First-principles data

With r²SCAN, we obtain for Au1 Ba2 P3 Pd4 [P-4m2, tetragonal] a crystallographic density Dx of 8.211 g/cm^3, a mean NN distance of 2.660 angstrom, a length of lattice vector a of 4.469 angstrom, a c lattice constant of 10.03 angstrom and an avg. 1NN shell distance (P site) of 2.543 angstrom.
With r²SCAN, we obtain for Ru5Ni4 [I4/mmm] a crystallographic density Dx of 11.08 g/cm^3, a mean NN distance of 2.583 angstrom, a length of lattice vector a of 7.768 angstrom, a c lattice constant of 3.676 angstrom and a mean Ru-site bond distance (CN = 12) of 2.592 angstrom.
Calculations on Nb2Ir5Al [Pmmm] with r²SCAN yield a crystallographic density Dx of 16.26 g/cm^3, a mean NN distance of 2.723 angstrom, a length of lattice vector a of 3.779 angstrom, a unit-cell parameter b of 3.966 angstrom, a c lattice constant of 8.001 angstrom and a mean Ir-site bond distance (CN = 12) of 2.765 angstrom.
With r²SCAN+rVV10, we obtain for ordered SnTe0.25S1.75 [R3m, rhombohedral] a crystallographic density Dx of 4.824 g/cm^3, a mean NN distance of 2.633 angstrom, a length of lattice vector a of 7.287 angstrom, a c lattice constant of 18.57 angstrom and a mean Sn-site bond distance (CN = 6) of 2.668 angstrom.
Calculations on As1 Mg1 P1 Si1 [P1, triclinic] (P1 ordered phase, 58% dissimilar pairs) with HSE yield a crystallographic density Dx of 2.991 g/cm^3, a mean NN distance of 2.350 angstrom, a length of lattice vector a of 6.607 angstrom, a unit-cell parameter b of 6.656 angstrom and a c lattice constant of 8.219 angstrom.
With r²SCAN, we obtain for CoSnBr6 [R-3] a crystallographic density Dx of 4.936 g/cm^3, a mean NN distance of 2.598 angstrom, a length of lattice vector a of 6.577 angstrom, a c lattice constant of 17.70 angstrom and a mean Br-site bond distance (CN = 2) of 2.622 angstrom.
With r²SCAN, we obtain for C4 Nb1 Si1 Ta2 [P3m1, trigonal] a crystallographic density Dx of 8.391 g/cm^3, a mean NN distance of 2.004 angstrom, a length of lattice vector a of 3.297 angstrom, a c lattice constant of 11.16 angstrom and a mean Nb-site bond distance (CN = 4) of 2.099 angstrom.
With r²SCAN, we obtain for Ag1 Al4 Cu2 [R-3m, rhombohedral] a crystallographic density Dx of 4.910 g/cm^3, a mean NN distance of 2.479 angstrom, a length of lattice vector a of 3.966 angstrom, a c lattice constant of 25.54 angstrom and an avg. 1NN shell distance (Al site) of 2.569 angstrom.
With HSE, we obtain for O1 P2 Yb4 [I4/mmm, tetragonal] a crystallographic density Dx of 8.815 g/cm^3, a mean NN distance of 2.492 angstrom, a length of lattice vector a of 4.422 angstrom, a c lattice constant of 14.84 angstrom and a mean P-site bond distance (CN = 9) of 3.057 angstrom.
Calculations on C6H12N2Te4 [P-1, triclinic] with HSE06+D3 yield a crystallographic density Dx of 3.208 g/cm^3, a mean NN distance of 1.263 angstrom, a length of lattice vector a of 5.479 angstrom, a unit-cell parameter b of 6.383 angstrom, a c lattice constant of 9.808 angstrom and an avg. 1NN shell distance (Te site) of 2.103 angstrom.
Calculations on Ba1 Bi2 [Cmcm, orthorhombic] with r²SCAN yield a crystallographic density Dx of 8.125 g/cm^3, a mean NN distance of 3.377 angstrom, a length of lattice vector a of 5.080 angstrom, a unit-cell parameter b of 19.26 angstrom, a c lattice constant of 4.641 angstrom and a closest interatomic contact involving bismuth of 3.091 angstrom.
With HSE, we obtain for Al1 Mg1 N1 O1 [Pmc21, orthorhombic] a crystallographic density Dx of 3.048 g/cm^3, a mean NN distance of 1.881 angstrom, a length of lattice vector a of 3.185 angstrom, a unit-cell parameter b of 5.647 angstrom, a c lattice constant of 4.925 angstrom and a mean Mg-site bond distance (CN = 4) of 2.044 angstrom.
Calculations on ordered Mg0.2Hg0.8Se0.2Te0.8 [Imm2, orthorhombic] with r²SCAN yield a crystallographic density Dx of 6.989 g/cm^3, a mean NN distance of 2.758 angstrom, a length of lattice vector a of 4.578 angstrom, a unit-cell parameter b of 22.84 angstrom, a c lattice constant of 6.436 angstrom and a mean Mg-site bond distance (CN = 4) of 2.719 angstrom.
Calculations on Ag3 Cu3 In2 Sn2 [Pm, monoclinic] with r²SCAN yield a crystallographic density Dx of 8.686 g/cm^3, a mean NN distance of 2.676 angstrom, a length of lattice vector a of 5.533 angstrom, a unit-cell parameter b of 4.199 angstrom, a c lattice constant of 8.240 angstrom and a β (conventional cell) of 101.5 deg.
Calculations on Mg2Al [C2/c] with r²SCAN yield a crystallographic density Dx of 2.095 g/cm^3, a mean NN distance of 2.995 angstrom, a length of lattice vector a of 9.061 angstrom, a unit-cell parameter b of 5.271 angstrom, a c lattice constant of 5.907 angstrom and a β (conventional cell) of 121.8 deg.
Calculations on Rh1 Ti6 W5 [Immm, orthorhombic] with r²SCAN yield a crystallographic density Dx of 11.54 g/cm^3, a mean NN distance of 2.695 angstrom, a length of lattice vector a of 4.469 angstrom, a unit-cell parameter b of 6.345 angstrom, a c lattice constant of 13.28 angstrom and a mean Rh-site bond distance (CN = 8) of 2.714 angstrom.
With r²SCAN, we obtain for Zr2NiGa [P4/mmm] a crystallographic density Dx of 7.431 g/cm^3, a mean NN distance of 2.811 angstrom, a length of lattice vector a of 3.053 angstrom, a c lattice constant of 7.453 angstrom and a mean Zr-site bond distance (CN = 14) of 3.035 angstrom.
With r²SCAN, we obtain for Al2 Ir1 Ni3 Pt6 [P3m1, trigonal] a crystallographic density Dx of 15.74 g/cm^3, a mean NN distance of 2.523 angstrom, a length of lattice vector a of 4.254 angstrom, a c lattice constant of 10.72 angstrom and an avg. 1NN shell distance (Pt site) of 2.797 angstrom.
Calculations on Cr2 Hf1 In1 [P4/mmm, tetragonal] with r²SCAN (remark: not the ground state) yield a crystallographic density Dx of 9.580 g/cm^3, a mean NN distance of 2.818 angstrom, a length of lattice vector a of 4.581 angstrom, a c lattice constant of 3.281 angstrom and a mean Cr-site bond distance (CN = 12) of 2.958 angstrom.
With r²SCAN, we obtain for GeSnC [P2/c] a crystallographic density Dx of 5.757 g/cm^3, a mean NN distance of 2.051 angstrom, a length of lattice vector a of 4.799 angstrom, a unit-cell parameter b of 4.805 angstrom, a c lattice constant of 10.18 angstrom and a β (conventional cell) of 91.60 deg.
Calculations on C2 Fe1 N3 Ti4 [R3m, rhombohedral] with r²SCAN yield a crystallographic density Dx of 5.534 g/cm^3, a mean NN distance of 2.092 angstrom, a length of lattice vector a of 3.024 angstrom, a c lattice constant of 35.61 angstrom and a mean Fe-site bond distance (CN = 6) of 2.031 angstrom.
Calculations on C3 Ru2 Ta2 [C2/m, monoclinic] with r²SCAN yield a crystallographic density Dx of 12.06 g/cm^3, a mean NN distance of 2.089 angstrom, a length of lattice vector a of 10.26 angstrom, a unit-cell parameter b of 3.206 angstrom, a c lattice constant of 5.210 angstrom and a β (conventional cell) of 105.3 deg.
With GGA-PBEsol, we obtain for Au6 Si1 [R-3, rhombohedral] a crystallographic density Dx of 17.09 g/cm^3, a mean NN distance of 2.588 angstrom, a length of lattice vector a of 11.81 angstrom, a c lattice constant of 2.919 angstrom and a mean Si-site bond distance (CN = 8) of 2.671 angstrom.
Calculations on Au1 Cu2 Ga1 Hf4 [R-3m, rhombohedral] with r²SCAN yield a crystallographic density Dx of 12.95 g/cm^3, a mean NN distance of 2.818 angstrom, a length of lattice vector a of 4.648 angstrom and an avg. 1NN shell distance (Hf site) of 2.974 angstrom.